Simulation summary

PtCu2Al in I-4m2, Si on the Al site (SiAl), 1/8 substitution
functional: DFT (r2SCAN)
substitution energy: 0.94 eV

stannite Cu2CdGeSe4 in I-42m, Ru on the Cd site (RuCd), 1/4 substitution
functional: hybrid DFT (HSE06)
remark: doubtful: a missing or small moment may come from starting with too little spin, or none
substitution energy: 2.70 eV

Nb3Si2 in P4/mbm, Sc on the Nb site (ScNb) (6-fold site), 1/18 substitution
functional: DFT-PBEsol
substitution energy: -0.46 eV

In3N2P in P1, Ge substituting for N (site 3 of 4), 1 in 8
functional: DFT-PBEsol
substitution energy: 0.77 eV

ScInN2 in Pmc21, Zr substituting for Sc, 1 in 8
functional: r²SCAN+D3(BJ)
remark: doubtful
substitution energy: 0.89 eV

Hg2Mo2O7 in P2/c, Cd substituting for Hg, 1 in 8
functional: r²SCAN+SOC
remark: doubtful: it includes the strain energy of another functional's geometry
substitution energy: -0.80 eV

Ba2MgRuO6 in Fm-3m, Zn on the Mg site (ZnMg), 1/4 substitution
functional: r²SCAN+rVV10
remark: not the ground state
substitution energy: 3.02 eV

Ag4InBi in F-43m, Pb on the In site (PbIn), 1/4 substitution
functional: LAK
remark: doubtful: it includes the strain energy of another functional's geometry
substitution energy: -0.10 eV

YRhZn4 in F-43m, Sc on the Y site (ScY), 1/4 substitution
functional: DFT (LDA)
remark: doubtful: it includes the strain energy of another functional's geometry
substitution energy: -0.06 eV

LiBaAs in P-6m2, Rb on the Ba site (RbBa), 1/8 substitution
functional: DFT (LDA)
remark: doubtful: it includes the strain energy of another functional's geometry
substitution energy: 2.01 eV

In2Te5 in P1, Mn substituting for In (site 2 of 2), 1 in 8
functional: MACE-MPA-0+D3(BJ) (machine-learned potential)
remark: doubtful
substitution energy: 0.60 eV

BaHf3N4 in P6_3/mmc, C on the N site (CN) (3-fold site), 1/24 substitution
functional: DFT (r2SCAN)
remark: doubtful
substitution energy: 2.32 eV

HfZr2N in R-3m, O on the N site (ON), 1/7 substitution
functional: DFT (r2SCAN)
substitution energy: -1.68 eV

Sr3Mg2 in P4/mbm, K substituting for Sr (14-fold site), 1 in 24
functional: DFT (r2SCAN)
substitution energy: 0.51 eV

MgScSe2 in P-3m1, S substituting for Se (next to 3 Mg and 3 Sc), 1 in 18
functional: DFT (LDA)
remark: doubtful: it includes the strain energy of another functional's geometry
substitution energy: -0.55 eV

LuPtAs in P6_3/mmc, Al on the Pt site (AlPt), 1/12 substitution
functional: r²SCAN+rVV10
substitution energy: 1.14 eV